Calculated properties

formula & space group & case & theory & defect formation energy [eV] \\
\hline
MnPdPt14 & #123 & neutral Pt vacancy (site 4 of 5), 32 atoms per supercell, pure elements as reference & r2SCAN meta-GGA & 1.14 \\
Ti2Ru & Cmcm & neutral Ru vacancy, 36-atom cell, Ti-rich & r2SCAN+D3(BJ)-ATM & 1.70 \\